DFT results

formula, symmetry, theory, G-modulus [GPa], Young's modulus (Y) [GPa], Poisson's ratio (μ), mass density [g cm⁻³], incompressibility K [GPa], universal anisotropy
Ru5ZnAl6 intermetallic, Immm, r2SCAN, 113, 284, 0.26, 7.57, 197, 0.13
Ta5Cu4Si4, I4/m, r2SCAN, 115, 292, 0.27, 11.5, 209, 0.22
BaRh2Sn2 intermetallic, I4/mmm, r2SCAN, 34.0, 87.1, 0.28, 7.94, 62.8, 0.90
barium strontium antimonide Ba3SrSb2, Immm, r2SCAN+rVV10, 15.8, 39.8, 0.26, 4.93, 27.2, 0.65
Sr2PdAgN, P4/mmm, r2SCAN, 30.2, 78.0, 0.29, 5.96, 59.8, 0.62
La2Cu5Al5, Pmmm, r2SCAN, 61.1, 152, 0.25, 5.86, 100, 0.22
SrPtZnAl intermetallic, R3m, r2SCAN, 30.8, 80.2, 0.30, 6.83, 63.6, 2.6
CoRuRh2 intermetallic, P4/mmm, r2SCAN, 151, 378, 0.25, 11.6, 257, 0.34
Ba3CaTa2O9, P-3m1, r2SCAN, 82.6, 206, 0.25, 7.21, 136, 0.08
molybdenum nitride Mo3N2, R-3m, r2SCAN, 155, 404, 0.30, 9.36, 339, 0.37
YRhZn4 intermetallic, F-43m, r2SCAN, 64.0, 163, 0.27, 8.13, 120, 0.01
Mg6RhZn intermetallic, I4/mmm, r2SCAN, 32.6, 81.9, 0.25, 3.47, 54.6, 3.2
Sc5TiRh6, Cmmm, r2SCAN, 49.6, 135, 0.36, 7.57, 156, 0.18
iron palladium platinum oxide FePdPt2O6, Cmmm, r2SCAN+U, 75.8, 204, 0.34, 9.60, 215, 1.2
IrPTe, P213, r2SCAN, 114, 278, 0.22, 10.5, 168, 0.23
dysprosium iron silicide DyFe4Si2, Pnnm, r2SCAN, 76.1, 193, 0.27, 7.40, 136, 0.75
CaTaO2N, Pmc21, r2SCAN, 106, 263, 0.24, 7.23, 168, 0.13
CoRh2Al3, P4/mmm, r2SCAN, 122, 304, 0.25, 7.58, 205, 0.06
6H-CsMnF3, -, r2SCAN+U, 25.9, 67.3, 0.30, 4.79, 55.8, 0.02
nickel aluminum boride Ni6Al2B, Fm-3m, r2SCAN, 65.8, 178, 0.35, 7.24, 205, 0.00
yttrium silver telluride Y6AgTe5, C2/m, r2SCAN+rVV10, 33.7, 85.1, 0.26, 6.16, 60.0, 1.6
C14H14N4O6, P-1, r2SCAN+rVV10, 6.1, 16.1, 0.31, 1.63, 13.3, 5.1
Mg16InAl12 intermetallic, Cm, r2SCAN, 25.2, 65.6, 0.30, 2.39, 54.3, 0.44
HfNb5 intermetallic, Cmmm, r2SCAN, 36.5, 101, 0.39, 9.53, 157, 0.51
Ti3W, P21/m, r2SCAN, 47.1, 127, 0.35, 8.09, 137, 0.70
cesium copper bromide CsCuBr3, C2221, r2SCAN+rVV10, 11.7, 28.9, 0.23, 4.86, 17.9, 0.12
MgAgAs-type ErPtSb, -, r2SCAN, 55.9, 144, 0.29, 11.5, 113, 0.01
SrAu2InAl intermetallic, I-4m2, r2SCAN, 22.5, 61.1, 0.36, 8.92, 72.9, 0.36
barium iron tin fluoride BaFeSn2F8, P-1, r2SCAN+U, 18.4, 48.5, 0.32, 4.94, 42.6, 3.5
Sr3Ca4Sn4 intermetallic, Immm, r2SCAN, 19.1, 47.9, 0.25, 3.91, 31.5, 0.99
Ca4Ag3 intermetallic, R-3m, r2SCAN, 9.9, 27.0, 0.36, 4.05, 31.1, 0.30
SrIrF6·2H2O, P21/c, r2SCAN, 11.2, 29.3, 0.30, 4.42, 24.4, 1.5